Calculated properties

At the rev-vdW-DF2 level, CNH adsorbed on the Ru (0001) facet shows a closest C(ads)–Ru(surf) contact of 2.02 angstrom, a closest N(ads)–Ru(surf) contact of 2.20 angstrom, an adsorbate C–N bond length of 1.31 angstrom and an adsorbate N–H bond length of 1.03 angstrom.